At the r2SCAN+rVV10 level, Rb3CaCe2S6 (space group C2/m) shows a S 3p-band center vs. E_F (occupied states) of -2.30 eV.

At the r2SCAN+rVV10 level, orthorhombic AgCsLuTe3 (space group Cmcm) shows a Lu 4f-band center vs. E_F (occupied states) of -4.65 eV, a 5s orbital population per Te atom (occupied states) of 1.8, a Te 5s-band center vs. E_F (occupied states) of -10.42 eV, a 5p orbital population per Te atom (occupied states) of 4.6 and a Te 5p-band center vs. E_F (occupied states) of -1.71 eV.

At the r2SCAN+rVV10 level, tetragonal Bi2LaRh (space group I4/mmm) shows a Bi 6s-band center vs. E_F (occupied states) of -11.12 eV, a 6p orbital population per Bi atom (occupied states) of 3.3 and a Bi 6p-band center vs. E_F (occupied states) of -2.87 eV.

At the r²SCAN level, rhombohedral zinc germanium diarsenide (space group R3m) shows an As 4s-band center vs. E_F (occupied states) of -11.27 eV, a 4p orbital population per As atom (occupied states) of 3.9 and an As 4p-band center vs. E_F (occupied states) of -3.32 eV.

At the r²SCAN level, tetragonal CuP2U (space group I4/mmm) shows a P 3p-band center vs. E_F (occupied states) of -3.92 eV.

At the r2SCAN+rVV10 level, In7GaBi4 (space group C2/m) shows a Ga 4p-band center vs. E_F (occupied states) of -3.00 eV, a 6s orbital population per Bi atom (occupied states) of 1.7, a Bi 6s-band center vs. E_F (occupied states) of -10.76 eV, a 6p orbital population per Bi atom (occupied states) of 3.2 and a Bi 6p-band center vs. E_F (occupied states) of -2.80 eV.

At the r2SCAN+rVV10 level, rhombohedral BiSeY2 (space group R-3m) shows a Se 4p-band center vs. E_F (occupied states) of -5.13 eV.

At the r2SCAN+rVV10 level, tetragonal Sb5Y4Zr (space group I4/m) shows a Sb 5p-band center vs. E_F (occupied states) of -2.81 eV.

According to r2SCAN+rVV10, orthorhombic AsGaSr (space group Pnma) has an As 4p-band center vs. E_F (occupied states) of -2.69 eV.

According to r2SCAN+rVV10, CuInSn2Se5 (space group Cmc21) has a Sn 5s-band center vs. E_F (occupied states) of -6.11 eV, a 5p orbital population per Sn atom (occupied states) of 1.9, a 4p orbital population per Se atom (occupied states) of 4.5 and a Se 4p-band center vs. E_F (occupied states) of -2.74 eV.

At the r2SCAN+rVV10 level, tetragonal LaSeSn (space group P4/nmm) shows a Sn 5p-band center vs. E_F (occupied states) of -2.21 eV, a 4p orbital population per Se atom (occupied states) of 4.5 and a Se 4p-band center vs. E_F (occupied states) of -2.91 eV.

At the r2SCAN+rVV10 level, monoclinic NpSn2Te6Tl3 (space group C2/m) shows a Te 5p-band center vs. E_F (occupied states) of -2.09 eV.

At the r2SCAN+rVV10 level, cubic ScTe8Y6 (space group Fm-3m) shows a Te 5p-band center vs. E_F (occupied states) of -4.25 eV.

According to r2SCAN+rVV10, rhombohedral La3MgSr3Te8 (space group R-3m) has a Te 5p-band center vs. E_F (occupied states) of -3.25 eV.

At the r²SCAN level, monoclinic BiCu6S6 (space group Cm) shows a S 3p-band center vs. E_F (occupied states) of -3.49 eV.

According to r2SCAN+rVV10, rhombohedral CsSSeU (space group R3m) has a Se 4p-band center vs. E_F (occupied states) of -3.49 eV, a 3p orbital population per S atom (occupied states) of 4.7 and a S 3p-band center vs. E_F (occupied states) of -4.01 eV.

According to r²SCAN, monoclinic CaNiPaS4 (space group P21/m) has a S 3p-band center vs. E_F (occupied states) of -3.83 eV.

At the r2SCAN+rVV10 level, tetragonal LaSbTe (space group P4/nmm) shows a Sb 5p-band center vs. E_F (occupied states) of -2.45 eV, a 5s orbital population per Te atom (occupied states) of 1.7, a Te 5s-band center vs. E_F (occupied states) of -10.44 eV, a 5p orbital population per Te atom (occupied states) of 4.5 and a Te 5p-band center vs. E_F (occupied states) of -2.11 eV.

According to r²SCAN, orthorhombic BiPuRh (space group Pnma) has a Bi 6s-band center vs. E_F (occupied states) of -11.40 eV, a 6p orbital population per Bi atom (occupied states) of 3.1 and a Bi 6p-band center vs. E_F (occupied states) of -3.23 eV.

According to r2SCAN+rVV10, rhombohedral GeTe8Ti4 (space group R3m) has a Te 5s-band center vs. E_F (occupied states) of -11.33 eV, a 5p orbital population per Te atom (occupied states) of 4.4 and a Te 5p-band center vs. E_F (occupied states) of -2.87 eV.

According to r2SCAN+rVV10, La8As3Se5 (space group R-3m) has an As 4p-band center vs. E_F (occupied states) of -2.68 eV, a 4p orbital population per Se atom (occupied states) of 4.5 and a Se 4p-band center vs. E_F (occupied states) of -4.30 eV.

At the r2SCAN+rVV10 level, orthorhombic Bi3InSr3 (space group Pnma) shows a Bi 6p-band center vs. E_F (occupied states) of -1.84 eV.

According to r2SCAN+rVV10, monoclinic La3SbTe2 (space group C2/c) has a Sb 5p-band center vs. E_F (occupied states) of -2.53 eV, a 5s orbital population per Te atom (occupied states) of 1.6, a Te 5s-band center vs. E_F (occupied states) of -12.18 eV, a 5p orbital population per Te atom (occupied states) of 4.4 and a Te 5p-band center vs. E_F (occupied states) of -3.94 eV.

At the r²SCAN level, rhombohedral Li4MnNp3Se8 (space group R-3m) shows a Se 4p-band center vs. E_F (occupied states) of -2.72 eV.

At the r²SCAN level, orthorhombic CuPu3S6 (space group Cmc21) shows a S 3p-band center vs. E_F (occupied states) of -2.98 eV.

According to r²SCAN, tetragonal As2DyNi4 (space group P42/mnm) has an As 4p-band center vs. E_F (occupied states) of -4.79 eV.

At the r2SCAN+rVV10 level, orthorhombic As6Ba5Ga2 (space group Pbam) shows an As 4s-band center vs. E_F (occupied states) of -10.16 eV, a 4p orbital population per As atom (occupied states) of 4.3 and an As 4p-band center vs. E_F (occupied states) of -2.00 eV.

At the r²SCAN level, hexagonal BiCHf2 (space group P63/mmc) shows a Bi 6p-band center vs. E_F (occupied states) of -3.66 eV.

According to r²SCAN, monoclinic La2P4ScZr (space group P2/m) has a P 3p-band center vs. E_F (occupied states) of -2.79 eV.

At the r2SCAN+rVV10 level, monoclinic AsSSn4Te2 (space group P2/m) shows an As 4p-band center vs. E_F (occupied states) of -3.13 eV, a 5s orbital population per Te atom (occupied states) of 1.8, a Te 5s-band center vs. E_F (occupied states) of -11.44 eV, a 5p orbital population per Te atom (occupied states) of 4.3, a Te 5p-band center vs. E_F (occupied states) of -2.99 eV and a 3p orbital population per S atom (occupied states) of 4.6.

According to r²SCAN, orthorhombic Bi2In8Sn (space group Immm) has a Sn 5p-band center vs. E_F (occupied states) of -3.27 eV, a 6s orbital population per Bi atom (occupied states) of 1.7, a Bi 6s-band center vs. E_F (occupied states) of -10.71 eV, a 6p orbital population per Bi atom (occupied states) of 3.1 and a Bi 6p-band center vs. E_F (occupied states) of -2.69 eV.

At the r²SCAN level, orthorhombic C3La3Mn (space group Cmcm) shows a C 2p-band center vs. E_F (occupied states) of -2.54 eV.